DFT results

At the r2SCAN+rVV10 level, a-ZnO–Ga2O3–In2O3 (80.2 mol% ZnO, 12 mol% Ga2O3, 7.8 mol% In2O3) (remark: a learned potential made the glass) shows a density of 5.701 g/cm³, a Young's modulus of 97.2 GPa, a mean coordination of the cations of 4.40, a mean bond length of 1.993 Å and a formation energy of -1.69 eV/atom. At the r2SCAN+rVV10 level, a-As5Sb45Se50 (at.%) (remark: a learned potential made the glass) shows a density of 5.367 g/cm³, a Young's modulus of 21.6 GPa, a mean coordination of 2.63, a mean bond length of 2.678 Å and a formation energy of -0.131 eV/atom. At the r2SCAN+rVV10 level, a-(HfO2)0.6(TiO2)0.4 (remark: a learned potential made the glass) shows a density of 7.339 g/cm³, a Young's modulus of 138 GPa, a mean coordination of the cations of 6.11, a mean bond length of 2.041 Å and a formation energy of -3.56 eV/atom. According to r2SCAN+rVV10, a-As15Sb30Te31S24 (at.%) (remark: a learned potential made the glass) has a density of 5.125 g/cm³, a Young's modulus of 21.0 GPa, a mean coordination of 2.58, a mean bond length of 2.669 Å and a formation energy of -0.0410 eV/atom.